Calculations on P on Si's site next to P on Si's site in ZrSiO4 [I41/amd] (charge 0, atom: P with 4 O at 1.53 to 1.55 Å, part of the defect) with r2SCAN ΔSCF (remark: such values missed their lab check, which had only other elements) yield a P 2p XPS chemical shift vs. P on the Si site (q = +1) of -0.28 eV, a P 2p initial-state CLS vs. P_Si (q = +1) of -0.28 eV and a final-state screening term in ΔE_B(P 2p) relative to P_Si(q = +1) of 0.00 eV.